DFT results

We ran PBEsol on r²SCAN+rVV10 geometries on rutile TiO2–GeO2 with (110) superlattice ordering (1 and 1 cation planes in turn, stress-free, space group Pmmm, the ideal rutile cell's axes a ≤ b) (remark: not checked against measurements) and found that its mean Born dynamical charge of titanium in the a direction is 5.51 e, its mean Born effective charge Z*_bb of Ti is 5.51 e, its site-averaged BEC of Ti along c is 7.62 e, its mean Born dynamical charge of germanium in the a direction is 4.66 e, its mean Born effective charge Z*_bb of Ge is 4.66 e and its site-averaged BEC of Ge along c is 4.45 e.